Computed values

| formula | symmetry | case | functional | remark | formation enthalpy [eV atom⁻¹] |
|---|---|---|---|---|---|
| AgCs2GaF6 | P-3m1 | - | r²SCAN | - | -2.65 |
| In6NP5 | Pmm2 | - | GGA-PBEsol | - | -0.11 |
| K2Cd2SnTe4 | C2/m | - | r2SCAN+SOC | - | -0.74 |
| SrCaSF2 | P4/mmm | 2 + 2 superlattice | r²SCAN | - | -3.43 |
| BaCaAuAg | F-43m | - | LDA | - | -0.44 |
| stannite Cu2HgSiTe4 | I-42m | - | OFR2 | doubtful: it includes the strain energy of another functional's geometry | -0.12 |
| Cu3AgBr4 | P-43m | - | r²SCAN | - | -0.44 |
| YZrB4 | P6/mmm | - | r2SCAN+rVV10 | - | -0.89 |
| Na2HfCl2Br4 | C2/m | - | PET-OMAD-S (machine-learned potential) | - | -1.68 |
| ordered In0.25Al0.75As0.75Sb0.25 | P3m1 | - | LDA | - | -0.31 |
| ordered GdCoSi2.5Ge0.5 | Amm2 | - | PET-OMat-S (machine-learned potential) | - | -0.65 |
| Pb5Sn3Se8 | R-3m | - | PET-OMat-S (machine-learned potential) | - | -0.52 |
| PbTiAlSnO6 | Pm | - | LAK | doubtful: it includes the strain energy of another functional's geometry | -2.40 |
| BaAgSi3 | I4mm | - | AM05 | - | -0.32 |
| Be2Cd2ZnTe5 | R3m | - | r²SCAN | - | -0.45 |
| Y3TaSe7 | Cmcm | - | MACE-MPA-0 (machine-learned potential) | - | -1.36 |